First-principles data

With LDA, we obtain for Ge₅Si₂C [P3m1] (+3% strain along [112̄0], no Poisson relaxation) (remark: doubtful) a mean density of states in a window of roughly ±0.2 eV centred on EF of 0.064 states/eV per atom.